{"formula": "α-Al2O3", "sg": "R-3c", "case": "As on Al's site, in its lowest form at each charge", "xc": "DFT-HSE06", "remark": "not checked against measurements", "change in defect formation energy at -1.5% volumetric strain under hydrostatic deformation, charge state +2, Fermi level at the VBM [meV]": 66, "change in defect formation energy at +1.5% volumetric strain under hydrostatic deformation, charge state +2, Fermi level at the VBM [meV]": -64, "change in defect formation energy at -2% biaxial strain in the (001) plane for charge state +2, with the Fermi level at the VBM [meV]": 242, "change in defect formation energy at +2% biaxial strain in the (001) plane for charge state +2, with the Fermi level at the VBM [meV]": 191, "ΔEf (q = +2, EF = E_VBM) at -1% strain under uniaxial stress along [100] [meV]": 44, "ΔEf (q = +2, EF = E_VBM) at +1% strain under uniaxial stress along [100] [meV]": 34}
{"formula": "wurtzite Al0.75Sc0.25N doped with Zr (6.25% of cation sites), charge-compensated by cation vacancies (2.08% of cation sites)", "case": "(0001) monodomain film, in-plane biaxial strain 0%, a single quasi-random Al32Sc12Zr3N48 configuration", "xc": "DFT-r2SCAN", "remark": "not checked against measurements", "piezoelectric stress constant e33 [C/m2]": 2.65, "piezoelectric stress constant e31 [C/m2]": -0.64, "piezoelectric stress constant e15 [C/m2]": -0.20, "effective e31 of a clamped film [C/m2]": -2.13}